r2SCAN ΔSCF on r2SCAN+rVV10 geometries run on amorphous SiO2 bearing 4.1 silicon-bound CH3 groups per square nanometer, Si atom (in a molecule with no bond to the surface; bonded to 3 O and C) of intact adsorbed (3-aminopropyl)triethoxysilane, areal coverage of 0.69 per square nanometer (remark: not checked against measurements; one small patch, and a learned potential made the glass) finished: core-level Si 2p3/2 binding-energy shift (relative to Si bonded to 3 O and C in gaseous APTES) = -0.43 eV, initial-state part of the Si 2p3/2 shift (relative to Si bonded to 3 O and C in gaseous APTES) = 0.20 eV, final-state (screening) part of the Si 2p3/2 shift (relative to Si bonded to 3 O and C in gaseous APTES) = -0.63 eV
r2SCAN ΔSCF on r2SCAN+rVV10 geometries run on α-Al2O3 (0001) (hydroxylated, bridging OH: 15.3 nm⁻²), Si atom (in C8H11O2Si; bonded to 2 O and C, and to O of the surface) of the adsorbed product of the step O-H* + SiPh(OMe)3 → O-SiPh(OMe)2* + MeOH, areal coverage of 0.73 per square nanometer (remark: not checked against measurements; the product may have lower forms) finished: core-level Si 2p3/2 binding-energy shift (relative to Si bonded to 3 O and C in gaseous SiPh(OMe)3) = -0.80 eV, initial-state part of the Si 2p3/2 shift (relative to Si bonded to 3 O and C in gaseous SiPh(OMe)3) = 0.04 eV, final-state (screening) part of the Si 2p3/2 shift (relative to Si bonded to 3 O and C in gaseous SiPh(OMe)3) = -0.84 eV